{"formula": "rhombohedral TlLaS2", "sg": "No. 160", "xc": "HSE06", "V/N [Å^3/atom]": 29.7}
{"formula": "orthorhombic molybdenum diphosphide", "sg": "No. 36", "xc": "r2SCAN+D3(BJ)-ATM", "V/N [Å^3/atom]": 14.6}
{"formula": "trigonal ZnMg5Se2Te4", "sg": "No. 156", "xc": "r2SCAN+SOC", "V/N [Å^3/atom]": 30.3}
{"formula": "YPd5Ge", "sg": "P4/mmm", "xc": "r2SCAN", "V/N [Å^3/atom]": 16.8}
{"formula": "tetragonal Al5N2As3", "sg": "No. 119", "xc": "PBEsol", "V/N [Å^3/atom]": 16.7}
{"formula": "Nb3Mo3Ge2Si", "sg": "P-62m", "xc": "PBEsol", "V/N [Å^3/atom]": 15.5}
{"formula": "tetragonal Rb2AsOF5", "sg": "No. 107", "case": "+0.5% biaxial strain parallel to (110)", "xc": "vdW-DF2", "V/N [Å^3/atom]": 18.3}
{"formula": "trigonal In2AgNiPd", "sg": "No. 156", "case": "P = 4 GPa", "xc": "PBEsol", "V/N [Å^3/atom]": 17.2}